Computed values

crystal & space group & method & result \\
\hline
K3CsSb2O5 & Cm & r²SCAN & mh* (13° from a) 1.8 m_e; hole eff. mass (13° from ab-plane normal) 4.4 m_e; m*h,b 15 m_e \\
NaFrS & P4/nmm & r2SCAN+rVV10 & V/N 30.6 Å³ per atom \\
SnCoSb & Pmn21 & r²SCAN & density of states at the Fermi level with spin-orbit coupling 0.45 per eV per atom \\
Fe(NO3)3·5H2O & P-1 & r2SCAN+U+rVV10 & energy above the convex hull 0.0 meV per atom; volumetric mass density 2.20 g/cm³ \\
GaAu2Ca6 & Fmmm & r²SCAN & volume-normalised absorption cross-section of a small spherical particle in water over 400–700 nm 55 μm²/μm³; volume-normalised absorption cross-section of a small spherical particle in water over 700–1350 nm 6.0 μm²/μm³ \\
RbLi2InCl6 & R-3 & r2SCAN+rVV10 & ΔEf -1.91 eV atom⁻¹ \\
RhLaAsN & P4/nmm & r²SCAN & volume-normalised absorption cross-section of a small spherical particle in water over 400–700 nm 10 μm²/μm³; volume-normalised absorption cross-section of a small spherical particle in water over 700–1350 nm 7.2 μm²/μm³ \\
C10H19NO & P21 & r2SCAN+rVV10 & E(VB) − E(VB−1) 0.00 eV \\